First-principles data

DFT-r2SCAN gives LaLuRh5B4 (space group Fmm2, #42) an avg. distance from Lu to its 21 NNs of 3.199 Å.